DFT results

At the PBEsol level, Nb4Au (space group Fmmm, no. 69) (+1.2% uniaxial deformation along [001]) shows a density of states within about 0.2 eV of the Fermi level of 0.848 states/eV per atom, an energy relative to the unstrained cell of 1.053 meV/atom and a uniaxial stress, positive in tension of 2.171 GPa.
According to PBEsol, ScFeAl2 (space group Cmcm, no. 63) (AFM, alternating (001) planes) has a net magnetic moment of 0.00 μB per atom.
According to LDA (VWN), CdCoO2 (space group P4/mmm, no. 123) has a calculated band gap of 0.00 eV.
According to r2SCAN+rVV10, Ni2CuAl4 (space group I4/mmm, no. 139) has a volume of 13.2 Å³ per atom.
At the PBEsol level, Pd4Ag2ZnCd (space group P4/mmm) shows a lowest optical phonon at the zone centre (negative if imaginary) of 84.46 cm⁻¹.
According to LDA, CHF3 (space group P63) (at 3 GPa) has a volume of 8.9 Å³ per atom.
At the PBEsol level, GaSiP (space group R3m) shows a mean electron effective mass of 0.32 electron masses.
At the rev-vdW-DF2 level, SbS2 (space group C2/m, no. 12) (+3% isotropic strain within the (001) plane) shows a volume of 24.1 Å³ per atom.
At the r2SCAN level, BaMnSb2 (space group P4/nmm, no. 129) shows a net magnetic moment of 0.00 μB per atom.
According to r2SCAN, ordered CdGeP0.5As0.5Bi (space group P1, no. 1) (P1-ordered, unlike-pair fraction 50%) has a density of 6.435 g/cm³, a mean distance to the nearest neighbour of 2.527 Å, a lattice constant a of 7.305 Å, a lattice constant b of 7.491 Å and a lattice constant c of 8.826 Å.
According to HSE03, L10 FePt (space group P4/mmm) (at 2 GPa) has a calculated band gap of 0.00 eV.
At the HSE06 level, Ga4Al3N3As4 (space group Imm2, no. 44) shows a calculated band gap of 0.70 eV.
Experiment gives unstrained CdO (Fm-3m) an optical gap of 2.1 eV (mostly optical data, may exceed electronic gap). According to WC, rocksalt cadmium(II) oxide (+2.25% uniaxial deformation along [001]) has a calculated band gap of 0.00 eV.
At the rev-vdW-DF2 level, VSn2S2Te2Se2 (space group C2/m, no. 12) shows a density of states within about 0.2 eV of the Fermi level of 0.539 states/eV per atom, a spin polarisation near the Fermi level of 35.45 % and a largest spin moment on one atom of 0.933 μB.
At the r2SCAN level, Cs2BiSbO4 (space group C2, no. 5) shows a static dielectric constant of 10.5.
According to LDA (VWN), an ultrathin sheet of RePtSe2Te2 has a density of states within about 0.2 eV of the Fermi level of 0.523 states/eV per atom.
According to r2SCAN, ordered AlP0.2As0.4Sb0.4 (space group I-4m2, no. 119) (fixed Ga5PAs2Sb2 cell) has a hole mass (harmonic mean over directions) of 0.254 m_e, a shear modulus (Hill average) of 40.43 GPa, a Young's modulus (Hill average) of 102.2 GPa, an elastic constant C11 of 134.9 GPa and an elastic constant C12 of 28.99 GPa.
According to MACE-MPA-0 (machine-learned potential), Y2Au3Si (space group Pmm2, no. 25) (+0.5% isotropic strain within the (100) plane) has a volume of 21.4 Å³ per atom.
According to optPBE-vdW, Au2Al3Zn (space group Pn-3m, no. 224) has a bulk modulus of 93 GPa.
At the MGGAC level, C15H26O3S (space group P1, no. 1) (at 0.5 GPa) shows a hole mass (harmonic mean over directions) of 4.341 m_e.
According to r2SCAN, Sc3Rh2Ag3 (space group P-62m, no. 189) (fixed Sc3Co2Ag3 cell) has a mean distance to the nearest neighbour of 2.687 Å and a mean distance from the Rh site to its 9 nearest neighbours of 2.700 Å.
At the PBEsol level, Sc3Y2Ga2N7 (space group R3m, no. 160) (at 12 GPa) (remark: doubtful: the gap is so narrow that the bands may be inverted) shows a hole mass (harmonic mean over directions) of 0.572 m_e.
At the PET-MAD-S 1.6 (machine-learned potential) level, V4MnRu (space group P4/mmm, no. 123) shows a volume of 12.7 Å³ per atom.
According to HSE06, ZnBeSeTe (space group P3m1, no. 156) has a formation energy of -0.64 eV per atom.
At the PBEsol level, Mg3Y3Hg3TlIn2 (space group Imm2) (+2.25% shear strain between [010] and [001]) shows a density of states within about 0.4 eV of the Fermi level of 0.328 states/eV per atom, an energy relative to the unstrained cell of 0.948 meV/atom and a shear stress of 0.601 GPa.
According to MACE-MPA-0 (machine-learned potential), LaLuPBi (space group R3m, no. 160) has a bulk modulus of 67 GPa.
According to r2SCAN, Pt2Co5Cu (space group Cmmm, no. 65) has a net magnetic moment of 1.30 μB per atom.
At the r2SCAN level, manganese mononitride (MnN) (space group I4/mmm, no. 139) (+1% isotropic strain within the (001) plane) shows a volume of 9.3 Å³ per atom.
According to r2SCAN, ordered HfRhGa0.5Al0.5 (space group P-6m2, no. 187) has a density of states within about 0.2 eV of the Fermi level of 0.619 states/eV per atom.
At the HSE06 level, C15 NbCo2 (space group Fd-3m) (-2.4% uniaxial strain along [111]) shows a density of states within about 0.2 eV of the Fermi level of 0.782 states/eV per atom.
According to r2SCAN, trigonal lithium hexafluorozirconate has a bulk modulus of 66 GPa.
As measured, Mn3Ga (D0_22, I4/mmm) at ambient pressure has an ordered moment of 3.29 μB (for Mn, 2b site, total magnitude, tilted 21 deg from c-axis, neutron diffraction). At the PBEsol level, cubic Heusler Mn3Ga (at 6 GPa) shows a density of states within about 0.2 eV of the Fermi level of 1.078 states/eV per atom, a mean Fermi velocity of 1.547 10⁵ m/s and a largest spin moment on one atom of 2.325 μB.